| compound | symmetry | system | functional | result |
|---|---|---|---|---|
| Sn3InAg (001) surface | C2/m, monoclinic | 17.4 Å film | v2-sregTM | work function 4.1 eV |
| CoIr3La2Si4 | P-4m2, tetragonal | - | HSE06 | density of states within about 0.4 eV of the Fermi level 0.269 states/eV per atom |
| CaMgO2 | - | (010) film, about 9 Å thick, with Cd for the outermost Mg | PBEsol | mean distance to the nearest neighbour 2.212 Å; height between the outermost atoms 7.060 Å; distance from a replaced site to the nearest atom of the rest of the film 2.228 Å |
| GaCu2PtSc4 | R-3m, rhombohedral | - | rev-vdW-DF2 | density of states within about 0.2 eV of the Fermi level 0.767 states/eV per atom |